| Compound | Symmetry | Case | Theory | Remark | Result |
|---|---|---|---|---|---|
| Si(100)-(2×1):Cl with one Cl per dimer atom | - | etch step Cl2(g) → Cl (held as an anion, near the surface but with no covalent bond to it) + Cl (on the site's own Si and its neighbour Ge), with the surface's Si-Ge parted (the first reaction of Cl2 near the Si-Ge back bond of (*Ge)2(*GeCl)SiCl; Ge in place of three of the site's Si neighbours), 1.18 nm² cell | rev-vdW-DF2//r2SCAN+rVV10 | r2SCAN+rVV10 missed its lab check on barriers; another bond may react more easily | activation energy E$_{a}$ with respect to the adsorbed reactant state 0.47 eV; transition-state energy relative to the separated reactants 0.26 eV; back-reaction barrier 0.44 eV; overall reaction barrier, taken as the greatest climb from any state to one after it 0.47 eV |
| W-site Ga in amorphous W$_{2}$C | - | mean over sites | PBEsol on r2SCAN geometries | not checked against measurements; a learned potential made the glass | E$_{sub}$ with μ_Ga and μ_W set to the bulk elements 0.71 eV |
| As vacancy with added H near the interface of Al$_{2}$O$_{3}$ on cation-terminated In$_{0.5}$Ga$_{0.5}$As(001) | - | 4.9 Å into the In0.5Ga0.5As from interface 1, the upper cation-terminated (001) face of In0.5Ga0.5As against Al2O3 | HSE | one site in one model; this method missed its lab check | ε(+2/0) − E$_{VBM}$, In$_{0.5}$Ga$_{0.5}$As 0.30 eV |
| (CH$_{3}$)$_{3}$CNH$_{2}$ on Ru(0001) with 1.3 cod nm⁻² preadsorbed | - | 1.59 nm² cell, cod: 1,5-cyclooctadiene | rev-vdW-DF2 | - | net QTAIM charge on the adsorbate 0.05 e; adsorbate-induced work function change -0.41 eV; highest harmonic wavenumber of the adsorbate 3312 cm^-1 |
| vapor-phase protonolysis MeCpPtMe3 + HBr → Pt(CH$_{3}$)$_{3}$Br + MeCpH | - | MeCpH: 1-methylcyclopentadiene | r2SCAN-D4//ωB97X-D3(BJ) | the same calculation in ωB97M-V missed its lab check on activation energies | ΔH‡ (298 K, singlet path, vs. separated reactants) 45.7 kJ/mol |
| amorphous Ga-Zn oxide (Ga:Zn = 5:1) | - | O atom (neighbours Ga at 1.81 Å (which has 4 O), Ga at 1.82 Å (4 O), Zn at 2.07 Å (4 O); 3.41 Å from the defect) at an O vacancy (charge 0; the missing O was bonded to 2 Ga and 1 Zn; nearest metals Ga at 1.2 Å, Ga at 1.6 Å, Zn at 2.5 Å, Ga at 3.1 Å and Ga at 3.3 Å) | HSE06 on r2SCAN geometries | such values missed their lab check; a learned potential made the glass | ¹⁷O NMR quadrupolar coupling parameter C_Q -5.74 MHz; EFG tensor asymmetry 0.68 |
| amorphous In-Ga-Zn-O (In:Ga:Zn = 5:1:6) | - | O atom (bonded to 2 In, 1 Ga and 1 Zn; 3.08 Å from the defect) at an O vacancy holding one H (charge -1; as H on metal; the missing O was bonded to 3 In and 1 Ga; nearest metals In at 2.2 Å, In at 2.6 Å, Ga at 2.7 Å, In at 2.8 Å and In at 3.3 Å) | r²SCAN | such values missed their lab check; a learned potential made the glass; it may ionize in a larger cell; metals trap two of the electrons, and in HSE06 such forms are almost never as stable as charge +1 | ¹⁷O NMR quadrupolar coupling parameter C_Q 1.81 MHz; EFG tensor asymmetry 0.81 |
| non-crystalline In-Ga oxide of metal composition In:Ga = 1:2 | - | Ga atom (bonded to 4 O; 3.14 Å from the defect) at interstitial H (charge -1; as H on metal; nearest metals Ga at 1.6 Å, Ga at 1.8 Å, Ga at 2.9 Å, Ga at 3.1 Å and In at 3.2 Å) | LAK on r2SCAN geometries | such values missed their lab check; a learned potential made the glass; usually not the lowest form at this charge; includes a lasting rearrangement of the glass | C_Q (e²qQ/h) of ⁷¹Ga 11.2 MHz |
| non-crystalline Ga-Zn oxide of metal composition Ga:Zn = 1:1 | - | O atom (bonded to 1 Ga and 3 Zn at 1.90 to 2.05 Å), defect-free, quenched sample 5 | LAK on r2SCAN geometries | such values missed their lab check; a learned potential made the glass | ¹⁷O NMR quadrupolar coupling parameter C_Q 1.21 MHz |
| cleavage of Si$_{2}$H$_{6}$* to 2 SiH$_{3}$* on Si-terminated tetragonal WSi$_{2}$(112) at 8.0 nm⁻² Cl precoverage | - | 1.24 nm² cell | rev-vdW-DF2 | this method missed its lab check on clean surfaces' barriers; the surface itself rearranges; the layer has a lower arrangement that the search missed; may include a further rebuilding of the surface; no saddle, and the path may rise further | forward barrier on the proposed reaction coordinate, measured from the adsorbed reactant 2.90 eV; maximum energy along the proposed path relative to the separately adsorbed products 2.75 eV |
| C | Fd$\bar{3}$m, #227 | $\mathrm{B_{C}}$–$\mathrm{Sn_{C}}$ pair, in its lowest form at each charge | r²SCAN | - | lowest principal elastic dipole moment at charge 0 (positive sign: defect expands the lattice) 41.6 eV; P$_{2}$ (q = 0), elastic dipole tensor eigenvalue with P$_{1}$ ≤ P$_{2}$ ≤ P$_{3}$ (positive for expansion) 54.5 eV; largest eigenvalue of the defect force-dipole tensor at charge 0 (positive when the defect expands the lattice) 54.5 eV |
| gas-phase reaction CuI + (CH$_{3}$)$_{3}$CNH$_{2}$ → Cu((CH$_{3}$)$_{3}$CNH) + HI | - | - | collision-limit rate theory on PW6B95-D3(BJ)//ωB97X-D3(BJ) | the same calculation in ωB97M-V missed its lab check on rates; no saddle was found, and the real rate may be far lower; the pair may be trapped as a complex | log10 rate constant (upper bound, cm3 molecule-1 s-1, 100 °C, high-P limit) -35.1; log10 rate constant (upper bound, cm3 molecule-1 s-1, 200 °C, high-P limit) -29.7; log10 rate constant (upper bound, cm3 molecule-1 s-1, 300 °C, high-P limit) -26.2; log10 rate constant (upper bound, cm3 molecule-1 s-1, 400 °C, high-P limit) -23.7 |
| TeO$_{2}$ in the amorphous state | - | reaction Te-O + NH3 → Te-NH2 + H-O of one molecule with one Te-O bond, at one 2.03 Å bond picked as typical, with the attacked Te bonded to 4 O, and the leaving O to 2 Te at an angle of 123° to the bond | rev-vdW-DF2 on r2SCAN+rVV10 geometries | barely checked against measurements; a learned potential made the glass; probably about 0.2 eV too low, to judge by coupled cluster on molecules; the attacked bond doesn't fully break | transition-state energy relative to the gas-phase molecule and pristine glass 2.01 eV |
| zinc blende Al0.75Sc0.25N with Zn on 8.33% of the cation sites and Ti on 8.33% of the cation sites | - | stress-free, one quasi-random Al28Sc12Ti4Zn4N48 cell | HSE06 on r2SCAN+rVV10 geometries | not checked against measurements | energy relative to the wurtzite phase 102.8 meV per formula unit |
| the gas-phase dissociative ionization e⁻ + Mg(EtCp)F → MgF⁺ + EtCp + 2 e⁻ | - | - | B2GP-PLYP-D3(BJ)//ωB97X-D3(BJ) | not checked against measurements | E$_{th}$ (thermochemical, 0 K) 11.36 eV |
| atomic iodine adsorbed on Al-terminated Ni$_{2}$Al$_{3}$(10$\bar{1}$1) | - | - | rev-vdW-DF2 | this method missed its lab check | E$_{ads}$ (negative if bound) -3.35 eV; formation energy (reference species: HI(g), H$_{2}$(g)) -2.23 eV |
| TiN(111)/Hf$_{0.5}$Zr$_{0.5}$O$_{2}$/TiN(111) heterostructure with an orthorhombic Hf$_{0.5}$Zr$_{0.5}$O$_{2}$ layer | - | O atom (bonded to 3 Ti at 2.06 to 2.54 Å and 2 Hf at 2.17 to 2.27 Å; 2.6 Å from the defect's centre; 1.5 Å outside the electrode's outer plane that the polarization points away from) at interstitial H (1.8 Å into the orthorhombic Hf0.5Zr0.5O2 from the electrode's outer plane that the polarization points away from) in a stack | r2SCAN ΔSCF | atoms' shifts narrowly missed their lab check; one small model of the interface; the stack's own moments are left out; the shift's zero is unsure by a few tenths of an eV | ΔE$_{B}$(O 1s) relative to the mean defect-free o-Hf$_{0.5}$Zr$_{0.5}$O$_{2}$ line at 3–5.5 Å from the metal -0.38 eV |
| C interstitial at the asymmetric Σ27 (1 $\bar{4}$ 1)/($\bar{1}$1 $\bar{4}$ 5) grain boundary in fcc Ir (35.4° misorientation) | - | site ranked 134 of 148 from the most stable by a learned potential, 1.06 solute atoms per nm² | RPBE | not checked against measurements | solute segregation energy with respect to the most stable solute site in bulk Ir (negative for attraction) 0.23 eV |
| HF attack on a SiF$_{3}$-N(CH$_{3}$)SiH$_{3}$ cluster representing SiCN with Si–N bond rupture in aqueous medium | - | 3 further explicit waters, etchant at 1 mol/L, associative path | LC-ωPBE-D3(BJ)/SMD//B3LYP-D4 | this method missed its lab check | G$_{rel}$ of TS4 (Si-N scission, H transfer, T = 25 °C, isolated reactants as zero) -3.8 kJ/mol; Gibbs free energy of the product complex relative to the separated reactants at 25 °C -76.6 kJ/mol |
| TaCl$_{5}$ on clean Ta-terminated θ-TaN(0001) | - | coverage 1.12 per nm², intact | rev-vdW-DF2 | partly dissociated, with a bond stretched by over 18%; the surface is metastable, as it has a lower form; at best metastable, as a reacted form is lower in r2SCAN+rVV10 | minimum Ta_ads–Ta_surf bond length 2.76 Å |
| w-AlN | - | $\mathrm{Hf_{Al}}$–$\mathrm{S_{N}}$ pair, charge +1, spin 1/2, about Cs symmetry, nucleus: Al with 3 N at 1.85 to 1.86 Å and 1 S at 2.21 Å, 3.83 Å from the atom with the most spin | HSE | the isotropic part lacks core polarization | ²⁷Al principal hyperfine constant A$_{ii}$ (smallest in magnitude) 38.5 MHz; ²⁷Al principal hyperfine constant A$_{ii}$ (middle in magnitude) 38.7 MHz; largest-magnitude principal value of the ²⁷Al hyperfine tensor 49.8 MHz |
| clean MgO(100) surface | - | one impact of a neutral 35 eV Ar atom, incident along the normal, aimed at a point 0.1 Å from the highest atom, which is O, on a line that passes 0.09 Å from O at the top and 0.10 Å from Mg 2.1 Å below the top, slab at 0 K, at the moment of the greatest force on the projectile | RPBE on r2SCAN geometries | not checked against measurements; one trajectory, not a mean | potential energy relative to the slab at rest and the projectile at infinity 12.72 eV |
| the reactant complex of the gas-phase ligand exchange Co(CH2CHCH2)(CO)3 + Al(CH3)3 → Co(CH3)(CO)3 + Al(CH2CHCH2)(CH3)2 | - | singlet | ωB97M-V//ωB97X-D3(BJ) | not checked against measurements | enthalpy at 298 K with respect to the infinitely separated reactants -32.6 kJ/mol |
| HfZrO$_{4}$ | Pc, #7 | $\mathrm{La_{Hf}}$–$\mathrm{W_{Hf}}$ pair, polar orthorhombic phase, Hf and Zr in alternate (001) planes, charge -2, spin 3/2, about C1 symmetry, nucleus: O with 2 Zr at 2.06 to 2.19 Å, 1 W at 2.16 Å and 1 La at 2.47 Å, 2.16 Å from the atom with the most spin | HSE | - | principal component of A(¹⁷O) with the smallest absolute value -0.79 MHz; ¹⁷O A-tensor eigenvalue of intermediate magnitude -3.95 MHz; ¹⁷O HFC principal value A$_{ii}$ (greatest in magnitude) -6.39 MHz; core correction A$_{1c}$ to the ¹⁷O Fermi-contact hyperfine coupling 1.17 MHz |
| Al(CH$_{3}$)F$_{2}$(ads) → AlF$_{2}$(ads) + CH$_{3}$(ads) on Al-terminated ZrAl3-type ZrAl$_{3}$(110) | - | - | rev-vdW-DF2 | this method puts whole depositions too far uphill | energy change of the surface reaction, each species adsorbed on its own 0.50 eV |
| lone Si atom on a substrate-free monolayer of hexagonal BN with one vacant B site | - | - | HSE06-D3(BJ) on r2SCAN+rVV10 geometries | r2SCAN+rVV10 missed the one such barrier measured; partly strain, at r2SCAN+rVV10's lattice constant | transition-state energy for permeation relative to the free atom -9.86 eV; penetration TS energy referenced to an adatom on the defect-free sheet -9.08 eV |
| tin-doped InAs (F-43m) with a dopant concentration of 5.6×10²⁰ atoms/cm³ (3.12% of the arsenic replaced) | - | periodic array of neutral dopants, at the undoped r2SCAN+rVV10 lattice, no spin-orbit coupling | LAK on r2SCAN geometries | not checked against measurements | E$_{VBM}$ − E$_{F}$ 0.135 eV; E$_{CBM}$ − E$_{F}$ 0.594 eV |
| a-SiO$_{2}$ with 4.1 surface OH sites per nm² | - | band of the O-H stretch of OH bonded to Si (one mode per cell) at the reacting site after the step (O)2Hf(NEtMe)2* + H2O → (O)2Hf(NEtMe)(OH)* + HNEtMe (earlier: Hf(NEtMe)4 binds at O-H and loses NEtMe as HNEtMe, then the grafted group loses NEtMe as HNEtMe to another O-H), 1.5 nm² cell | GGA-PBEsol | one small patch, and a learned potential made the glass; the product may have lower forms | average length of the bonds undergoing the stretching vibration 0.973 Å |
| amorphous In-Ga-Zn-O (In:Ga:Zn = 1:3:2) | - | O atom (bonded to 2 Ga and 1 Zn; to 2 Ga and 2 Zn without the defect; 2.15 Å from the defect) at an O vacancy holding one H (charge +1; as H on metal; the missing O was bonded to 2 Ga and 2 Zn; nearest metals Zn at 1.7 Å, Ga at 1.9 Å, Ga at 2.3 Å, Zn at 2.4 Å and Ga at 3.4 Å) | LAK on r2SCAN geometries | such values missed their lab check; a learned potential made the glass | ¹⁷O NMR quadrupolar coupling parameter C_Q 5.23 MHz |
| monoclinic ZrO$_{2}$ | - | $\mathrm{Cl_{O}}$–$\mathrm{Sr_{Zr}}$ pair, in its lowest form at each charge | HSE | not checked against measurements | minimum principal component of the elastic dipole tensor, charge state -1, Fermi level at the valence band maximum (positive for expansion) 9.8 eV; intermediate principal component of the defect elastic dipole in charge state -1, Fermi energy at the valence-band maximum, positive for a defect that expands the host 24.1 eV; largest principal value of the elastic dipole tensor in charge state -1 with the Fermi level at the VBM (positive for lattice expansion) 39.2 eV |
| non-crystalline In-Zn oxide of metal composition In:Zn = 2:1 | - | O atom (bonded to 4 In; 3.45 Å from the defect) at an O vacancy with one H 3.1 Å away (charge -1; as H on metal; the missing O was bonded to 3 In; the metals nearest to the vacant site are In at 1.5 Å, In at 2.1 Å, In at 2.4 Å, Zn at 2.4 Å and In at 3.6 Å) | LAK on r2SCAN geometries | such values missed their lab check; a learned potential made the glass; it may ionize in a larger cell; metals trap two of the electrons, and in HSE06 such forms are almost never as stable as charge +1; includes a lasting rearrangement of the glass | ¹⁷O NMR quadrupolar coupling parameter C_Q -1.59 MHz |
| hexagonal GaN | - | $\mathrm{Be_{Ga}}$–$\mathrm{Mn_{Ga}}$ pair, in its lowest form at each charge | DD-r2SCAN | its two charges lie on unlike sites or axes; not checked against measurements | (0/-) thermodynamic transition level above the valence band edge 1.54 eV; ∂(ε(0/-1) − E$_{VBM}$)/∂P 13 meV/GPa; pressure coefficient of E$_{C}$ − ε(0/-1) 24 meV/GPa |